DFT results

With optB88-vdW, we obtain for orthorhombic intermetallic MnNi (#38) (ε = +3% along [010], all other strain components zero) a net moment of 0.0 μB/atom.

With r2SCAN+D4, we obtain for cubic gold diantimonide (#225) a density of states within about 0.2 eV of the Fermi level of 0.338 states/eV per atom, a mean Fermi velocity of 11.26 10⁵ m/s, an elastic constant C11 of 86.94 GPa, an elastic constant C12 of 79.76 GPa and an elastic constant C44 of -13.74 GPa.

Calculations on trigonal Ge$_3$Si (#156) (-2.4% [1-100] uniaxial strain) with GFN1-xTB (tight binding) yield an energy relative to the unstrained cell of 4.269 meV/atom and a uniaxial stress, positive in tension of -2.316 GPa.

With DFT-PBE, we obtain for tetragonal Ga$_3$As$_2$Sb (#119) an energy of formation of -0.3 eV/atom.

Calculations on SnGe (P3m1) (+1% biaxial strain in the (0001) plane) with DFT-r2SCAN yield a strain normal to the (0001) plane of -0.354 %.

With DFT-PBEsol, we obtain for hexagonal scandium niobium arsenide (ScNbAs$_2$) (#187) (pressure: 7.5 GPa) a lattice constant a of 3.576 Å, a lattice constant c of 12.69 Å, a density of 6.800 g/cm³, a mean distance to the nearest neighbour of 2.581 Å, a shortest distance from Sc to its first shell of neighbours of 2.582 Å and a longest distance from Sc to its first shell of neighbours of 2.652 Å.

Calculations on hexagonal zirconium cobalt germanide (ZrCo$_6$Ge$_6$) (#191) with PBE+SOC yield a calculated band gap of 0.0 eV.

Calculations on wurtzite BeS (P63mc) with DFT-PBEsol yield an energy of formation of -1.1 eV/atom. Measurements on BeS (zincblende, F-43m) find a formation enthalpy of -56 kcal/mol (298.15 K, solution calorimetry).

With SevenNet-0 (machine-learned potential), we obtain for cubic magnesium manganese selenide (MgMn$_2$Se$_4$) (#227) (remark: without LO-TO splitting) a top optical phonon of 246 cm-1.

Calculations on monoclinic tantalum molybdenum nitride (TaMo$_5$N$_6$) (#12) with DFT (LDA) yield a shortest distance from N to its first shell of neighbours of 2.137 Å and a longest distance from N to its first shell of neighbours of 2.188 Å.

With DFT-PBEsol, we obtain for HfCoNiSi2 (I-4m2) (+1.2% biaxial strain in the (001) plane) a density of states within about 0.2 eV of the Fermi level of 0.794 states/eV per atom, an energy relative to the unstrained cell of 2.861 meV/atom and a mean in-plane stress, positive in tension of 2.872 GPa.

With PET-OMat-S (machine-learned potential), we obtain for Fe3Co2 (C2/m) (remark: without LO-TO splitting) a top optical phonon of 293 cm-1.